an O vacancy holding one H in amorphous In-Ga-Zn oxide (In:Ga:Zn = 2:3:1) (mean over 4 sites with 2 In + 2 Ga around the site, Fermi level at the conduction band minimum, against ½O2 and ½H2) was studied in HSE06 hybrid DFT (remark: a learned potential made the glass; not checked against measurements), where its formation energy (charge +1) equals 3.64 eV.
F_O in wurtzite BeO (most stable geometry for each charge state) was studied in DD-r2SCAN (remark: not checked against measurements), where its lowest principal value of the elastic dipole (positive if it expands the crystal) (charge +1, Fermi level at the valence band top) equals 0.8 eV, its middle principal value of the elastic dipole (positive if it expands the crystal) (charge +1, Fermi level at the valence band top) equals 0.8 eV and its highest principal value of the elastic dipole (positive if it expands the crystal) (charge +1, Fermi level at the valence band top) equals 6.8 eV.